Formula & Space group & Case & Theory & Remark & Calculated E$_g$ [eV] & experiment \\
\hline
Pd$_6$Ge$_2$As & P$\bar{6}$2m & - & HSE03 & - & 0.00 & - \\
(100) Ti$_3$MoN$_2$ surface & C2/m & thickness t = 8.5 Å & DFT-HSE06 & - & 0.00 & - \\
IrCuO4 & I41md & (110) surface, 8.8 Å film & HISS & doubtful & 0.31 & - \\
CaFe2SiP & I4mm & (100) surface, 7.7 Å film & DFT-HSE06 & - & 0.00 & - \\
NbMo$_2$ & Fd$\bar{3}$m & - & OFR2 & - & 0.00 & - \\
Mn$_2$CuCoSe$_4$ & P$\bar{4}$2m & - & TM & doubtful & 0.00 & - \\
ordered ZnS$_{0.25}$Se$_{0.25}$Te$_{0.5}$ & I$\bar{4}$2m & - & DFT (LDA) & - & 1.03 & - \\
(100) ordered ZnS$_{0.25}$Te$_{0.75}$ surface & I$\bar{4}$2m & thickness t = 11.8 Å & DFT-HSE06 & - & 1.66 & - \\
Cd3HgTe4 & Amm2 & - & DFT-HSE06 & - & 1.22 & Cd0.75Hg0.25Te (alloy, F-43m): optical gap = 1.03 eV (film, electrodeposited, annealed at 300 C, optical absorption) \\
Sc2AsS & R-3m & (11-20) surface, 3.7 Å film & DFT-r2SCAN & - & 0.00 & - \\
Bi2Te3-type indium sesquitelluride & R$\bar{3}$m & - & r2SCAN+D3(BJ) & - & 0.00 & In2Te3 (high-temperature, sphalerite, F-43m): band gap = 1.04 eV (298 K) \\
(100) CuAl2-type Ta$_2$Ni surface & - & thickness t = 9.2 Å & DFT-HSE06 & - & 0.00 & bulk Ta2Ni (C16, I4/mcm): band gap = 0 eV (a metal, no gap) \\